Simulation summary

Compound; Symmetry; Functional; Density of states within about 0.4 eV of the Fermi level [states/eV per atom]
Sn4PtSe10; P-3m1, trigonal; DFT-r2SCAN; 0.104